{"formula": "Ir", "sg": "Fm-3m, cubic", "case": "substitutional rhodium (RhIr)", "xc": "PBEsol on r2SCAN geometries", "remark": "not checked against measurements", "Rh defect formation energy (reference: elemental bulk Rh) [eV]": -0.10}
{"formula": "Mo-Al compound Mo3Al", "sg": "Pm-3n, cubic", "case": "niobium on the aluminum site (NbAl), Δμi ≤ 0 and vacancy E_f ≥ 0 as the only bounds on the rich limits, no limits from other compounds", "xc": "r²SCAN", "remark": "not checked against measurements", "solution energy of Nb under Mo-rich conditions, relative to bulk Nb [eV]": 0.72, "solution energy of Nb under Al-rich conditions, relative to bulk Nb [eV]": 1.75}
{"formula": "ZrSi2 (zirconium silicide)", "sg": "Cmcm, orthorhombic", "case": "interstitial argon (Ar_i), lowest-energy site, relative to Ar gas", "xc": "PBEsol on rescaled r2SCAN geometries", "remark": "not checked against measurements", "energy of solution ΔE_sol (ZPE not included) [eV]": 8.12, "solution energy E_sol with r²SCAN ZPE [eV]": 8.16}
{"formula": "amorphous CaMgSi2O6", "case": "one He atom, at one cell's lowest site, centred 2.6 Å from the nearest atom of the undisturbed glass, closest contact He to O 2.65 Å", "xc": "PBE0-D3(BJ) on r2SCAN+rVV10 geometries", "remark": "not checked against measurements; a learned potential made the glass", "solution energy (relative to the free gas, negative if bound) [eV]": 0.01}
{"formula": "V2N (vanadium nitride)", "sg": "P-31m, trigonal", "case": "platinum on the nitrogen site (Pt_N), lowest-energy inequivalent site, rich limits bounded by the elemental phases or spontaneous vacancy formation, competing compounds not considered", "xc": "optB86b-vdW on r2SCAN geometries", "remark": "not checked against measurements", "solution energy of Pt under V-rich conditions, relative to bulk Pt [eV]": 3.20, "solution energy of Pt under N-rich conditions, relative to bulk Pt [eV]": 6.48}
{"formula": "TaSi2", "sg": "P6222", "case": "C trapped at a vacancy of Ta, C next to 4 Si, including the vacancy's formation, C taken from diamond, removed Ta referred to the pure element", "xc": "r²SCAN", "remark": "not checked against measurements", "energy of solution ΔE_sol (ZPE not included) [eV]": 5.80}
{"formula": "glassy Y2Si2O7", "case": "one Ar atom, lowest-energy solute site in one amorphous cell, centred 2.44 Å from the nearest atom of the solute-free host, minimum solute–host separation r(Ar–O) = 2.68 Å", "xc": "r2SCAN+rVV10", "remark": "not checked against measurements; a learned potential made the glass", "solution energy (relative to the free gas, negative if bound) [eV]": 0.57, "zero-point energy correction to the solution energy [eV]": 0.03}
{"formula": "interstitial Ti atom in organosilicate glass (SiCOH) with 25% CH2 bridges", "case": "charge q = +2, EF − E_VBM = Eg/2, mean of the per-cell minimum-energy sites", "xc": "r2SCAN+rVV10 on r2SCAN geometries", "remark": "not checked against measurements; the glass is a bond-switching model", "formation energy in the Ti-rich limit (bulk Ti reference) [eV]": 2.45, "solution energy relative to an isolated Ti atom [eV]": -2.42}